{"formula": "laurite (RuS2)", "xc": "HSE06", "calculated lowest direct bandgap [eV]": 2.40, "density [g cm⁻³]": 6.25, "observed": "smallest direct gap = 1.85 eV, density = 6.23 g/cm³ (laurite, calculated from X-ray cell)"}
{"formula": "Ca2OBr2", "sg": "#72", "xc": "HSE06", "calculated lowest direct bandgap [eV]": 5.19}